compound  symmetry  system  functional  electron affinity χ [eV]
Sn2TeS6  P-31m  sheet, 2 layers  HSE06+D3  4.73
trigonal TlAg2NaSe2(11-20)  P-3m1, #164  thickness t = 11.1 Å  PBEsol  4.10
BaZnSi  P63/mmc  (11-20) surface, 4.3 Å film  r2SCAN  2.16
hexagonal PbHgSr(11-20)  P6_3mc, #186  thickness t = 5.0 Å  HSE06  2.99